Within r²SCAN+U, AlCr7O12 (space group P3) is found to have a maximum local moment m_max of 2.44 Bohr magnetons, a J_s of 0.00 T and a ferromagnetic stabilization energy relative to the lowest competing magnetic order of -96 meV per magnetic atom.

Within r²SCAN+rVV10, BS3SeV (space group P-1) is found to have a maximum local moment m_max of 1.33 Bohr magnetons, a J_s of 0.00 T and a ferromagnetic stabilization energy relative to the lowest competing magnetic order of -2 meV per magnetic atom.

Within r²SCAN+U, Fe3GaO6 (space group R-3m) is found to have a maximum local moment m_max of 4.03 Bohr magnetons, a J_s of 0.00 T and a ferromagnetic stabilization energy relative to the lowest competing magnetic order of -229 meV per magnetic atom.

Within r2SCAN, As4Nb2Sr3 (space group C2/m) (remark: the magnetic order is undecided) is found to have a maximum local moment m_max of 0.24 Bohr magnetons, a J_s of 0.00 T, a magnitude of the spin polarization at the Fermi level of 0.00 % and a ferromagnetic stabilization energy relative to the lowest competing magnetic order of -1 meV per magnetic atom.

O3SrTc (space group Cmc2_1) was studied in r2SCAN, where its maximum local moment m_max equals 1.32 Bohr magnetons, its J_s equals 0.00 T and its ferromagnetic stabilization energy relative to the lowest competing magnetic order equals -219 meV per magnetic atom. As measured, O3SrTc (orthorhombic perovskite, Pnma) has an ordered moment of 2.13 μB (for Tc, 4 K).

F4MnPd (space group R-3) was studied in r²SCAN+U, where its maximum local moment m_max equals 4.27 Bohr magnetons, its J_s equals 0.00 T and its ferromagnetic stabilization energy relative to the lowest competing magnetic order equals -57 meV per magnetic atom.

Within r2SCAN, FeCo4Ge (space group C2/m) is found to have a maximum local moment m_max of 3.02 Bohr magnetons, a J_s of 1.63 T, a magnitude of the spin polarization at the Fermi level of 60 % and a ferromagnetic stabilization energy relative to the lowest competing magnetic order of 48 meV per magnetic atom.

Within r²SCAN+rVV10, BiCo2Hf (space group P3) (remark: the magnetic order is undecided) is found to have a maximum local moment m_max of 1.93 Bohr magnetons, a J_s of 0.30 T, a magnitude of the spin polarization at the Fermi level of 34 % and a ferromagnetic stabilization energy relative to the lowest competing magnetic order of 0.0 meV per magnetic atom.

Within r²SCAN+rVV10, In2VAsSe6 (space group Pc) (remark: the magnetic order is undecided) is found to have a maximum local moment m_max of 2.03 Bohr magnetons, a J_s of 0.09 T and a ferromagnetic stabilization energy relative to the lowest competing magnetic order of 1 meV per magnetic atom.

GeLi2Mn3O6 (space group P31m) was studied in r²SCAN+U, where its maximum local moment m_max equals 3.95 Bohr magnetons, its J_s equals 0.00 T and its ferromagnetic stabilization energy relative to the lowest competing magnetic order equals -118 meV per magnetic atom.

La2FeRhTe6 (space group Cmcm) was studied in r²SCAN+rVV10, where its maximum local moment m_max equals 3.26 Bohr magnetons, its J_s equals 0.15 T, its magnitude of the spin polarization at the Fermi level equals 8 % and its ferromagnetic stabilization energy relative to the lowest competing magnetic order equals 92 meV per magnetic atom.

Y4MnN5 (space group Immm) was studied in r2SCAN, where its maximum local moment m_max equals 2.63 Bohr magnetons, its J_s equals 0.00 T and its ferromagnetic stabilization energy relative to the lowest competing magnetic order equals -100 meV per magnetic atom.